Within mBEEF, ScRh2PtB (space group P4/mmm) is found to have a calculated electronic band gap of 0.00 eV.
Mg2Bi2O7 (space group C2/m, monoclinic) was studied in PBEsol, where its Debye temperature from elastic constants equals 277.0 K.
LaPdZnGe2 (space group I-4m2, tetragonal) (+2% biaxial strain in the (110) plane) was studied in PET-MAD-S 1.6 (machine-learned potential) (remark: without LO-TO splitting), where its highest optical phonon frequency at Γ equals 198 cm^-1.
ScGa2AlN4 (space group P3m1, trigonal) (-1.5% biaxial strain in the (0001) plane) was studied in DD-RSH-CAM, where its calculated minimum direct band gap equals 4.191 eV.
Pb7Se5Te2 (space group R-3m, rhombohedral) was studied in r2SCAN, where its electron effective mass m* equals 0.20 m_e.
Si5C (space group I-4m2) (at 5 GPa) was studied in PBEsol+D3(BJ), where its density of states N(E) averaged over approximately EF ± 0.2 eV equals 0.064 states/eV per atom.
Within vdW-DF, Hf2CN4 (space group P-3m1, trigonal) is found to have a V/N of 12.8 A^3/atom.
Within r2SCAN, GaB2NAs2 (space group P3m1, trigonal) is found to have an elastic stiffness c33 of 357.8 GPa, an elastic stiffness c44 of 94.33 GPa, a Poisson's ratio (Hill) of 0.182, a polycrystalline longitudinal sound velocity of 7.498 km/s, a transverse wave speed cT in a polycrystalline solid of 4.674 km/s and a Debye temperature from elastic constants of 649.9 K.
Within r2SCAN, HfW (space group P4/nmm, tetragonal) is found to have a resistivity–mean free path product in the basal plane of 6.219 10⁻¹⁶ Ω m² and a c-axis resistivity scaling figure of merit (ρ0λ) of 14.17 10⁻¹⁶ Ω m².
Within HSEsol, ZrIn3 (space group I4/mmm, tetragonal) (+2.4% biaxial strain in the (001) plane) (remark: without LO-TO splitting) is found to have a highest optical phonon frequency at Γ of 171 cm^-1.
Au2AsPO8 (space group C2, monoclinic) (+1.2% uniaxial strain along [010]) was studied in SCAN+rVV10 (remark: doubtful: it relaxed to a cell whose proportions differ from the given one's by over 8%), where its energy relative to the unstrained structure equals -0.049 meV per atom and its uniaxial normal stress (compression negative) equals 0.100 GPa.
Within SevenNet-l3i5 (machine-learned potential), Ti3NbMoGe3 (space group P4mm, tetragonal) (remark: doubtful: it relaxed to a cell whose proportions differ from the given one's by over 8%) is found to have a GH of 26.45 GPa, a Hill-averaged Young's modulus of 73.24 GPa, an elastic stiffness c11 of 115.8 GPa, an elastic stiffness c12 of 90.92 GPa, an elastic stiffness c13 of 102.6 GPa and an elastic stiffness c33 of 148.0 GPa.